{"compound": "clean Si(001)-(2×1) under −1.5% biaxial strain", "system": "reaction BH3(g) → BH2* + H* (dissociative adsorption) at the two atoms of one dimer (bare Si and bare Si), 2.29 nm² simulation cell", "method": "r2SCAN+rVV10", "remark": "this method missed its lab check on barriers", "ΔE‡ (from the adsorbed state) [eV]": 0.08, "transition-state energy relative to the separated reactants [eV]": -2.08, "ΔE‡_rev [eV]": 0.04}